First-principles data

[GGA-PBEsol] Zn₃Ru₂Y [No. 191]: bulk elastic modulus = 141 GPa
[r²SCAN] CrPd8 [I4/mmm], spins alternating (101) planes: total magnetic moment per atom = 0.00 μB/atom
[r²SCAN] V3Nb2Al [P4/mmm]: mean density of states in a window of roughly ±0.2 eV centred on E_F = 0.935 states/eV per atom, isotropic shear modulus μ (Hill approximation) = 43.58 GPa, VRH Young's modulus = 120.3 GPa, elastic stiffness coefficient c11 = 250.6 GPa, elastic stiffness coefficient c12 = 137.0 GPa, elastic stiffness coefficient c13 = 112.8 GPa
[mBEEF] NaCl-type plutonium monoantimonide: mean density of states in a window of roughly ±0.2 eV centred on E_F = 3.069 states/eV per atom, ⟨v_F⟩ = 0.853 10⁵ m/s, spin polarization ratio near the Fermi energy = 95.93 %, largest single-site spin moment (m_max) = 5.179 μB [experiment: ordered moment 0.63 μB (for Pu)]
[EAM (force field)] Al₅Ag₃ [No. 8], +2% equibiaxial strain in (001): E_strained − E_unstrained = 5.112 meV per atom, average in-plane normal stress (+ tensile, − compressive) = 2.245 GPa
[GGA-PBEsol] Cu₂Pd₅Sb [No. 139]: volume per atom = 14.4 A^3/atom
[GGA-PBEsol] LiAgWO4 [I-4]: bulk elastic modulus = 39 GPa
[GGA-PBEsol] CuFr₂Cl₅ [No. 123], -0.75% equibiaxial strain in (001) (remark: doubtful: the k-mesh, or the interpolation on it, may be too coarse): largest single-site spin moment (m_max) = 0.281 μB
[r²SCAN] NiCo₃Zr₄Si₄ [No. 121]: mean density of states in a window of roughly ±0.4 eV centred on E_F = 0.821 states/eV per atom, spin polarization ratio near the Fermi energy = -45.35 %, largest single-site spin moment (m_max) = 0.800 μB
[LDA] BiAuO₂ [No. 12] (remark: doubtful): hole effective mass (harmonic mean over directions) = 1.396 m0
[r2SCAN+rVV10] ZrHf₄Se₈Te₂ [No. 156]: volume per atom = 26.4 A^3/atom
[GGA-PBEsol] LaLuO₃ (lanthanum lutetium oxide) [No. 156], +1.5% strain along the [11-20] axis, no transverse cell relaxation (remark: without LO-TO splitting): highest phonon wavenumber at q = 0 (without LO–TO splitting) = 514 cm-1
[MACE-MPA-0 (machine-learned potential)] IrLa₄SeS₂ [No. 10]: volume per atom = 27.0 A^3/atom
[M06-2X] C52H46O4 [P-1], at 2 GPa: theoretical direct gap E_g,dir = 4.893 eV
[HSE] CuLi₃I₄ [No. 38]: theoretical direct gap E_g,dir = 3.791 eV, hole effective mass (harmonic mean over directions) = 0.868 m0
[GGA-PBEsol] Tl₂Pd₃SeS [No. 160]: elastic stiffness coefficient c33 = 104.8 GPa, elastic stiffness coefficient c44 = 17.74 GPa, Voigt-Reuss-Hill Poisson ratio ν_VRH = 0.373, speed of sound (longitudinal, polycrystalline) = 3.054 km/s, S-wave velocity of the polycrystalline material = 1.375 km/s, Θ_D (elastic) = 170.6 K